Simulation summary

DFT (r2SCAN) predicts that a Zn atom (bonded to 4 O; 2.62 Å from the defect) at interstitial H (charge +1; as a hydroxyl; nearest metals Zn at 2.5 Å, Zn at 2.5 Å, Zn at 2.6 Å, Zn at 2.6 Å and Zn at 2.6 Å) in amorphous ternary oxide containing indium and zinc in a mole ratio of 1 to 3 (remark: not checked against measurements; a learned potential made the glass; includes a lasting rearrangement of the glass; without the cell's charged background, about 0.2 eV higher per unit of positive charge; with the core hole its sign may differ) has an initial-state Zn 1s binding-energy shift (relative to its element's mean in the defect-free film) of -0.05 eV and an initial-state Zn 1s binding-energy shift (relative to the same atom without the defect) of 0.22 eV. DFT (r2SCAN) gives a Zn atom (bonded to 4 O; 3.40 Å from the defect) at an O vacancy holding one H (charge +1; as H on metal; the missing O was bonded to 2 In and 1 Zn; nearest metals Zn at 2.1 Å, In at 2.1 Å, In at 2.1 Å, Ga at 3.0 Å and Zn at 3.5 Å) in amorphous InGaZnO4 (cooled at 3 K/ps) (remark: not checked against measurements; a learned potential made the glass; without the cell's charged background, about 0.2 eV higher per unit of positive charge; with the core hole its sign may differ) an initial-state Zn 1s binding-energy shift (relative to its element's mean in the defect-free film) of 0.46 eV and an initial-state Zn 1s binding-energy shift (relative to the same atom without the defect) of 0.10 eV. DFT (r2SCAN) predicts that a Zn atom (bonded to 4 O; 3.48 Å from the defect) at an O vacancy holding one H (charge -1; as H on metal; the missing O was bonded to 2 In and 1 Zn; nearest metals In at 1.9 Å, Zn at 2.1 Å, In at 2.2 Å, In at 3.2 Å and Zn at 3.6 Å) in amorphous ternary oxide containing indium and zinc in a mole ratio of 1 to 1 (remark: not checked against measurements; a learned potential made the glass; the structure isn't a minimum in HSE06; it may ionize in a larger cell; metals trap two of the electrons, and in HSE06 such forms are almost never as stable as charge +1; without the cell's charged background, about 0.2 eV higher per unit of positive charge; with the core hole its sign may differ) has an initial-state Zn 1s binding-energy shift (relative to its element's mean in the defect-free film) of 0.09 eV and an initial-state Zn 1s binding-energy shift (relative to the same atom without the defect) of 0.10 eV. DFT (r2SCAN) gives a Zn atom (bonded to 4 O; 2.42 Å from the defect) at interstitial H (charge -1; as a hydroxyl; nearest metals Zn at 2.4 Å, Ga at 2.6 Å, Ga at 2.7 Å, Zn at 3.0 Å and Ga at 3.0 Å) in amorphous In-Ga-Zn oxide (In:Ga:Zn = 1:1:2) (remark: not checked against measurements; a learned potential made the glass; metals trap two of the electrons, and in HSE06 such forms are almost never as stable as charge +1; without the cell's charged background, about 0.2 eV higher per unit of positive charge; with the core hole its sign may differ) an initial-state Zn 1s binding-energy shift (relative to its element's mean in the defect-free film) of 0.51 eV and an initial-state Zn 1s binding-energy shift (relative to the same atom without the defect) of -0.37 eV. DFT (r2SCAN) gives a Zn atom (bonded to 4 O; 2.61 Å from the defect) at interstitial H (charge -1; as a hydroxyl; nearest metals Ga at 2.4 Å, Zn at 2.6 Å, Zn at 2.8 Å, In at 2.9 Å and Ga at 3.0 Å) in amorphous In-Ga-Zn oxide (In:Ga:Zn = 4:2:3) (remark: not checked against measurements; a learned potential made the glass; metals trap two of the electrons, and in HSE06 such forms are almost never as stable as charge +1; without the cell's charged background, about 0.2 eV higher per unit of positive charge; with the core hole its sign may differ) an initial-state Zn 1s binding-energy shift (relative to its element's mean in the defect-free film) of 0.42 eV and an initial-state Zn 1s binding-energy shift (relative to the same atom without the defect) of 0.47 eV. DFT (r2SCAN) predicts that a Zn atom (bonded to 5 O; to 4 O without the defect; 2.40 Å from the defect) at interstitial H (charge -1; as a hydroxyl; nearest metals Zn at 2.4 Å, Zn at 2.5 Å, Ga at 2.5 Å, Ga at 2.8 Å and In at 3.2 Å) in amorphous In-Ga-Zn-O (In:Ga:Zn = 1:1:4) (remark: not checked against measurements; a learned potential made the glass; it may ionize in a larger cell; metals trap two of the electrons, and in HSE06 such forms are almost never as stable as charge +1; includes a lasting rearrangement of the glass; without the cell's charged background, about 0.2 eV higher per unit of positive charge; with the core hole its sign may differ) has an initial-state Zn 1s binding-energy shift (relative to its element's mean in the defect-free film) of -0.34 eV and an initial-state Zn 1s binding-energy shift (relative to the same atom without the defect) of -0.13 eV. DFT (r2SCAN) gives a Zn atom (bonded to 4 O; to 5 O without the defect; 2.77 Å from the defect) at interstitial H (charge +1; as a hydroxyl; nearest metals Zn at 2.3 Å, Ga at 2.5 Å, In at 2.7 Å, Zn at 2.8 Å and Ga at 3.0 Å) in amorphous In-Ga-Zn oxide (In:Ga:Zn = 1:2:1) (remark: not checked against measurements; a learned potential made the glass; includes a lasting rearrangement of the glass; without the cell's charged background, about 0.2 eV higher per unit of positive charge; with the core hole its sign may differ) an initial-state Zn 1s binding-energy shift (relative to its element's mean in the defect-free film) of 0.22 eV and an initial-state Zn 1s binding-energy shift (relative to the same atom without the defect) of 0.20 eV. DFT (r2SCAN) predicts that a Zn atom (with a share of the trapped electrons; neighbours O at 1.98, 2.04 and 2.08 Å; nearest metal Zn at 2.71 Å; 1.64 Å from the defect) at an O vacancy (charge 0; the missing O was bonded to 1 In and 2 Zn; nearest metals Zn at 1.6 Å, Zn at 1.7 Å, In at 1.9 Å, Zn at 3.0 Å and Zn at 3.0 Å) in amorphous In-Ga-Zn oxide (In:Ga:Zn = 1:3:6) (remark: not checked against measurements; a learned potential made the glass; with the core hole its sign may differ) has an initial-state Zn 1s binding-energy shift (relative to its element's mean in the defect-free film) of 1.08 eV and an initial-state Zn 1s binding-energy shift (relative to the same atom without the defect) of 1.22 eV. DFT (r2SCAN) gives a Zn atom (bonded to 4 O; 3.95 Å from the defect) at an O vacancy holding one H (charge -1; as H on metal; the missing O was bonded to 1 Ga and 3 Zn; nearest metals Zn at 1.5 Å, Zn at 1.6 Å, Zn at 1.8 Å, Zn at 2.0 Å and Zn at 3.3 Å) in amorphous ternary oxide containing gallium and zinc in a mole ratio of 1 to 2 (remark: not checked against measurements; a learned potential made the glass; metals trap two of the electrons, and in HSE06 such forms are almost never as stable as charge +1; without the cell's charged background, about 0.2 eV higher per unit of positive charge; with the core hole its sign may differ) an initial-state Zn 1s binding-energy shift (relative to its element's mean in the defect-free film) of -0.01 eV and an initial-state Zn 1s binding-energy shift (relative to the same atom without the defect) of 0.16 eV. DFT (r2SCAN) predicts that a Zn atom (bonded to 4 O; 3.83 Å from the defect) at an O vacancy (charge +2; the missing O was bonded to 1 In, 1 Ga and 2 Zn; nearest metals Zn at 2.6 Å, Zn at 2.9 Å, Ga at 3.1 Å, In at 3.1 Å and In at 3.4 Å) in amorphous In-Ga-Zn-O (In:Ga:Zn = 3:1:2) (remark: not checked against measurements; a learned potential made the glass; includes a lasting rearrangement of the glass; without the cell's charged background, about 0.2 eV higher per unit of positive charge; with the core hole its sign may differ) has an initial-state Zn 1s binding-energy shift (relative to its element's mean in the defect-free film) of 0.09 eV and an initial-state Zn 1s binding-energy shift (relative to the same atom without the defect) of -0.18 eV.